Computed values

crystal & system & theory & result \\
\hline
rock-salt ZnO with 4.17% Hf substitution and 4.17% compensating cation vacancies (both per cation site) & fully relaxed, single Zn44Hf2O48 SQS & r²SCAN+rVV10 & effective coordination number of Hf 5.7; mean bond length of Hf 2.081 Å; effective coordination number of Zn 5.9; mean bond length of Zn 2.125 Å; effective coordination number of O 5.7; mean bond length of O 2.123 Å \\
polar orthorhombic (Pca21) HfO2 with N on 3.12% of the anion sites and compensating vacancies on 1.56% of the O sites & lattice-matched to the (001) plane of the polar phase at -2% biaxial strain, in its own lowest-energy orientation, Hf32O61N2 supercell & r²SCAN+rVV10 & effective coordination number of Hf 6.7; mean bond length of Hf 2.128 Å; effective coordination number of O 3.4; mean bond length of O 2.127 Å; effective coordination number of N 3.8; mean bond length of N 2.119 Å \\
non-polar orthorhombic (Pbcn) HfO2 with C on 1.56% of the anion sites and compensating vacancies on 1.56% of the O sites & no applied stress or strain, modeled with a Hf32CO62 cell & r²SCAN+rVV10 & effective coordination number of Hf 5.8; mean bond length of Hf 2.084 Å; effective coordination number of O 2.9; mean bond length of O 2.082 Å; effective coordination number of C 3.9; mean bond length of C 2.192 Å \\